1. Ca2ZrTiO6 (Pmm2): DFT-LDA (remark: doubtful) electron effective mass m* 0.99 m_0
2. Pb2SnTiO6 (Pmm2, #25), shear strain of +4.5% between the [100] and [001] directions: DFT (PBE) electron effective mass m* 0.86 m_0
3. SrZrO3 (Pnma): RPBE (remark: doubtful) directionally averaged hole effective mass (harmonic mean) 3.073 m_0
4. RuCoNiAl6 (Imm2, #44): PET-OMat-S (machine-learned potential) (remark: without LO-TO splitting) highest-frequency Γ mode without LO–TO splitting 336 cm-1
5. GdScO3 (P3m1, #156): HSEsol calculated band gap 5.13 eV
6. InGaTe2 (P-6m2): optB86b-vdW calculated Eg^dir 0.257 eV
7. BaSrSi4 (P2/m), +0.75% biaxial strain in the (010) plane: DFT (PBEsol) longest Ba bond length in the first coordination shell 3.262 Å, ε⊥ (normal to the (010) plane) -0.407 %
8. Hf3TiO8 (P-43m, #215): MACE-MPA-0+D3(BJ) (machine-learned potential) VRH shear modulus G 37.57 GPa, VRH Young's modulus 106.9 GPa, C11 412.3 GPa, C12 140.4 GPa, C44 9.46 GPa, VRH Poisson's ratio 0.423
9. L12 AuCu3, +2% [001] uniaxial strain: AM05 density of states within about 0.2 eV of the Fermi energy 0.290 states/eV per atom, average vF 8.685 10⁵ m/s, E_strained − E_unstrained 0.998 meV/atom, longitudinal stress in uniaxial tension (+) or compression (−) 1.777 GPa
10. AlBN2 (P3m1, #156), at a pressure of 8 GPa: AM05 calculated band gap 4.00 eV
11. D03 Mn3Si: LDA (VWN) net magnetic moment μ 0.30 μB per atom
12. Zr2SnPtS8 (C2/c, #15): DFT (PBE) (remark: doubtful) directionally averaged hole effective mass (harmonic mean) 0.736 m_0